Computed values

formula; symmetry; case; functional; remark; result
ordered In2S1.5Se1.5; No. 8; neutral indium vacancy (VIn) (site 4 of 4), simulation box of 30 atoms; GGA-PBEsol; -; "net magnetic moment of the simulation cell (spin only) 1 Bohr magnetons; maximum local spin moment 0.338 Bohr magnetons"
Ti4CrCN4; No. 160; neutral carbon self-interstitial (C_i), simulation box of 40 atoms; r²SCAN; doubtful; net magnetic moment of the simulation cell (spin only) 9.497 Bohr magnetons
BaNiGa2; No. 63; iron substituting for nickel (FeNi), substitution level 1/8; GGA-PBEsol; doubtful; net magnetic moment of the simulation cell (spin only) 1.625 Bohr magnetons
Rb2RhCo2S4; No. 69; iron substituting for cobalt (FeCo), substitution level 1/8; GGA-PBEsol; -; "net magnetic moment of the simulation cell (spin only) 13 Bohr magnetons; maximum local spin moment 2.154 Bohr magnetons"